Computed values

When TlMnInBr6 (P-31c, no. 163) is calculated with r2SCAN+U+rVV10, the Vzz at the Tl nucleus is -3.50 ×10²¹ V/m², the electric field gradient asymmetry η at the thallium nucleus is 0.00, the Vzz at the Mn nucleus is 0.059 ×10²¹ V/m², the electric field gradient asymmetry η at the manganese nucleus is 0.01, the magnitude of e²qQ/h at the Mn site is 0.474 MHz and the highest NQR transition frequency for Mn is 0.142 MHz.